{"compound": "AcAg2BSe3S", "space_group": "No. 1", "method": "rSCAN", "remark": "doubtful: it includes the strain energy of another functional's geometry", "E_mix (ref. AcAg2BS4 and AcAg2BSe4, both I222) [meV per atom]": 3.531}
{"compound": "AcAg2BSeS3", "space_group": "No. 1", "method": "rSCAN", "remark": "doubtful: it includes the strain energy of another functional's geometry", "E_mix (ref. AcAg2BS4 and AcAg2BSe4, both I222) [meV per atom]": 3.903}